Computed values

With RPBE, we obtain for Sc at the Σ13 (431)[-111] STGB in bcc Mo (1.01 nm² per solute atom) (remark: only its sign in r2SCAN was checked against measurements) a Rice-Wang strengthening energy per solute atom (positive = strengthening, negative = embrittling), solute left at its as-cleaved site of -0.33 eV.